{"formula": "ordered Hf₀.₅Zr₀.₅O₂", "sg": "P2₁", "case": "Pt in an interstitial position (Ptᵢ), an ordered alloy", "xc": "DD-RSH-CAM", "remark": "a lower state may be missing; spin-orbit coupling matters here, and is left out; less sure for a partly filled d or f shell; this method missed its lab check", "(4+/2+) defect level above the top of the valence band [eV]": 2.34, "(4+/2+) defect level below the bottom of the conduction band [eV]": 4.38, "(2+/0) defect level above the top of the valence band [eV]": 3.81, "(2+/0) defect level below the bottom of the conduction band [eV]": 2.91}
{"formula": "TS1 for F⁻ cleaving the Si-N bond of SiF₃-NHSi(NH₂)₃, a Si3N4 cluster model, in water", "case": "3 further explicit waters, etchant at 1 mol/L, associative path; at this point: Si-F forms", "xc": "ωB97M-V/SMD//B3LYP-D4", "WBI(Si–N_leaving)": 0.86, "q_IAO(central Si) [e]": 2.05, "IAO charge q(N) of the leaving atom [e]": -1.22, "Wiberg bond order of the Si–F bond being formed": 0.05}
{"formula": "α-cristobalite SiO₂(101) with a single-silanol density of 4.9 nm⁻²", "case": "band of the O-H stretch of hydrogen-bonded OH bonded to Si (mixed with the O-H stretch of weakly hydrogen-bonded OH bonded to Hf and Si; one mode per cell) at the reacting site after the step O-HfCl3* + Me2NNH2 → O-HfCl2(NHNMe2)* + HCl (earlier: HfCl4 binds at O-H and loses Cl as HCl), 1.6 nm² cell", "xc": "rev-vdW-DF2", "remark": "such values missed their lab check in r2SCAN+rVV10; the product may have lower forms", "ω_harm [cm^-1]": 3496}
{"formula": "MoN", "sg": "Pnma", "case": "Au diffusing interstitially, axes b < c < a", "xc": "r²SCAN", "QTAIM charge of Au in the ground-state configuration [e]": -0.77, "magnetic moment of Au in the lowest-energy state [Bohr magnetons]": 0, "defect-induced volume change upon relaxation, lowest-energy state [Å³]": 25.7, "d_min(Au-Mo) in the lowest-energy configuration [Å]": 2.44, "d_min(Au-N) in the lowest-energy configuration [Å]": 2.71}
{"formula": "InGaZnO₄", "sg": "P2/m", "case": "Mg-vacancy pair (Mg(Zn)–V(Zn)), with its cations ordered, net spin 1 μB at charge -1 and 0 μB at charge -2", "xc": "HISS", "remark": "one charge is never the lowest (negative U); the carrier changes its orbital on the way; such barriers missed their lab check, and real ones can be far lower", "classical electron-capture energy barrier from the crossing of the configuration-coordinate curves, initial charge -1 [eV]": 0.09, "nonradiative electron capture barrier in the Marcus approximation, charge state -1 before capture [eV]": 0.12, "Marcus barrier for hole capture in charge state -2 [eV]": 0.01}
{"formula": "adsorbate-free β-phase Ga₂O₃(010)", "case": "ordered monolayer of the phosphonic acid C4H11O3P (R-PO(OH)2 → RPO3H* + H*, R = butyl, H* on a surface anion), 1.46 molecules per nm², 1 per cell", "xc": "rev-vdW-DF2", "remark": "protons moved, so the layer isn't quite the equation's product", "gauche defect count of the molecular tails [per cell]": 0, "mean count of surface attachment bonds [per molecule]": 2, "average O(molecule)–Ga(surface) bond distance [Å]": 1.85}
{"formula": "amorphous Al₂O₃ with 7.2 OH groups/nm²", "case": "C atom (bonded to 2 H, N and C; one of 4 alike) of intact adsorbed Zr(NEtMe)4, coverage 0.45 per nm²", "xc": "HSE06 ΔSCF on r2SCAN+rVV10 geometries", "remark": "not checked against measurements; one small patch, and a learned potential made the glass; the surface is metastable, as it has a lower form; at best metastable, as a reacted form is lower; a bond of the surface opens", "C 1s binding energy shift relative to the C bonded to 2 H, N and C in Zr(NEtMe)4 vapor [eV]": -0.04}
{"formula": "amorphous hydrogenated silicon carbide (a-SiC:H) containing 42 at.% hydrogen (Si₄₀C₄₄H₆₀ model)", "case": "reaction Si-Si + HBr → Si-Br + H-Si of one molecule with one Si-Si bond, at one 2.31 Å bond picked as typical, with the attacked Si bonded to 1 H, 2 C and 1 Si, and the leaving Si to 2 C and 2 Si at angles of 103°, 113° and 114° to the bond, with the molecule beside it, before it reacts", "xc": "r2SCAN+rVV10", "remark": "the glass is a bond-switching model", "Si···Si separation between the attacked centre and the departing atom [Å]": 2.30, "distance of the molecule's bromine atom from the attacked silicon atom [Å]": 3.65, "interatomic distance between the reacting molecule's Br and the migrating H [Å]": 1.46, "separation between the departing silicon and the hydrogen being transferred [Å]": 3.89}
{"formula": "Mo₂N", "sg": "I4₁/amd", "case": "Ge in an interstitial position (Geᵢ)", "xc": "optB86b-vdW on r2SCAN geometries", "remark": "not checked against measurements; the host's order may not be its lowest; the perfect host can distort, which makes this less sure; a lower, disordered structure isn't counted", "heat of solution of Ge from bulk germanium [eV]": 3.79}
{"formula": "zircon-type HfSiO₄", "case": "Zr diffusing interstitially, path: the lowest for long-range travel along one line, charge +4", "xc": "GGA-PBEsol", "remark": "not checked against measurements", "migration barrier [eV]": 1.15}
{"formula": "elementary step MoOCl₃* + Zn* ⟶ MoOCl₂* + ZnCl* on Zn-precovered Mo(110) at 14.3 Zn per nm²", "case": "1.12 nm² cell", "xc": "rev-vdW-DF2", "breaking Mo-Cl bond distance at the TS [Å]": 3.24, "Cl–Zn distance in the transition state, forming bond [Å]": 2.68, "ν‡ (magnitude of the imaginary frequency, fixed slab) [cm^-1]": 91, "net Bader charge of the adsorbate at the transition state [e]": -0.88, "ZPE correction to the forward barrier [eV]": -0.01}
{"formula": "TiN", "sg": "Fm3̄m", "case": "ordered alloy with manganese at a site fraction x = 1/8 on the titanium sublattice, neutral Ti7MnN8 cell of symmetry Fm-3m, in tension along [100], other stresses relaxed", "xc": "r²SCAN", "remark": "not checked against measurements; earlier instabilities weren't tested; the pure host has one before its peak", "ideal tensile strength (ITS, first local maximum in true stress) [GPa]": 30.6, "critical engineering strain εc at peak tensile stress [%]": 15, "relative change in theoretical tensile strength σth vs. the pure host [%]": -10.0}
{"formula": "OH/4H-SiC(0001) (1 ML, Si on-top sites)", "case": "band of the bend of OH bonded to Si (mixed with the rock of CH3 bonded to N; the highest in wavenumber of 4 such; one mode per cell) at the reacting site after the step O-H* + Hf(NMe2)4 → O-Hf(NMe2)3* + HNMe2, 1.0 nm² cell", "xc": "rev-vdW-DF2", "remark": "an idealized termination; the product may have lower forms", "ω_harm [cm^-1]": 1203}
{"formula": "antipolar orthorhombic (Pbca) Hf0.5Zr0.5O2 with Tb on 12.5% of the cation sites and compensating vacancies on 3.12% of the O sites", "case": "stress-free, one quasi-random Hf14Zr14Tb4O62 cell", "xc": "r²SCAN", "remark": "not checked against measurements", "shortest pseudocubic lattice parameter [Å]": 5.082, "intermediate pseudo-cubic cell parameter [Å]": 5.146, "longest pseudocubic lattice constant [Å]": 5.276}
{"formula": "aqueous cleavage of the Si-B bond of SiH2(OH)-BH3⁻ (a cluster model of boron-doped silicon) by acid hydrolysis with H3O⁺", "case": "3 further explicit waters, etchant at 1 mol/L, direct path with no adduct", "xc": "r2SCAN-D4/SMD//B3LYP-D4", "remark": "this method missed its lab check; probably too high, as the hydronium must stay beside the bond", "Gibbs free energy barrier at 25 °C (largest rise from the reactants or any preceding minimum) [kJ/mol]": 59.5, "lg(k/s⁻¹) per bond from Eyring theory at 25 °C and c(etchant) = 1 mol/L": 2.4}
{"formula": "orthorhombic-phase (100) Hf₀.₅Zr₀.₅O₂ on top of a-SiO₂", "case": "O atom (bonded to 2 Hf at 2.08 to 2.22 Å and 1 Zr at 2.11 Å; 4.0 Å from the defect's centre; 4.6 Å into the orthorhombic Hf0.5Zr0.5O2 from the interface) at interstitial H (charge -1; 4.2 Å into the orthorhombic Hf0.5Zr0.5O2 from the interface) in a stack", "xc": "HSE06 ΔSCF", "remark": "atoms' shifts narrowly missed their lab check; one small model of the interface; the alloy is an ordered stand-in", "ΔEB(O 1s) relative to the mean defect-free o-Hf₀.₅Zr₀.₅O₂ line [eV]": -0.48}